Computed values

[DFT (PBE)] germanium-III, (001) face, H-passivated thin film, t = 5.3 Å: surface energy relative to the bulk and H2 molecules = 0.458 J/m²
[r2SCAN+rVV10] elemental silicon, (001) face, H-passivated thin film, t = 5.4 Å (remark: doubtful: it includes the strain energy of another functional's geometry): surface energy relative to the bulk and H2 molecules = 0.603 J/m²
[DFT (PBEsol)] ordered Si0.5Sn0.5 (Amm2), (010) face, H-passivated thin film, t = 16.9 Å: surface energy relative to the bulk and H2 molecules = 0.359 J/m²
[SevenNet-0 (machine-learned potential)] SnSi2Ge3 (Imm2), (010) surface, 18.4 Å film, hydrogen-capped: surface energy relative to the bulk and H2 molecules = 0.063 J/m²
[DFT-LDA] 4H-carborundum, (10-10) face, H-passivated thin film, t = 5.4 Å (remark: doubtful: it includes the strain energy of another functional's geometry): surface energy relative to the bulk and H2 molecules = -0.149 J/m²
[rVV10] SiGe (Pmm2), (010) surface, 21.8 Å film, hydrogen-capped (remark: doubtful: it includes the strain energy of another functional's geometry): surface energy relative to the bulk and H2 molecules = 0.386 J/m²
[PBE+D3(BJ)] carbon (Fd-3m), (111) face, H-passivated thin film, t = 4.1 Å (remark: doubtful: it includes the strain energy of another functional's geometry): surface energy relative to the bulk and H2 molecules = -0.698 J/m²
[PBE+D3(BJ)] Sn3Ge (P3m1), (11-20) surface, 6.8 Å film, hydrogen-capped: surface energy relative to the bulk and H2 molecules = 0.550 J/m²
[PET-OMat-S (machine-learned potential)] ordered Sn0.25Ge0.75 (Pmn21), (100) face, H-passivated thin film, t = 4.2 Å: surface energy relative to the bulk and H2 molecules = 0.274 J/m²
[DFT-LDA] ordered Sn0.25Si0.75 (Pmma), (100) face, H-passivated thin film, t = 8.0 Å: surface energy relative to the bulk and H2 molecules = -0.041 J/m²
[DFT (PBEsol)] SnSi5 (P3m1), (11-20) surface, 4.0 Å film, hydrogen-capped: surface energy relative to the bulk and H2 molecules = 0.144 J/m²
[DFT (PBE)] ordered Sn0.5Ge0.5 (F-43m), (110) face, H-passivated thin film, t = 4.3 Å: surface energy relative to the bulk and H2 molecules = 0.405 J/m²
[DFT (PBEsol)] zinc-blende tin monocarbide (F-43m), (110) face, H-passivated thin film, t = 5.3 Å: surface energy relative to the bulk and H2 molecules = -0.222 J/m²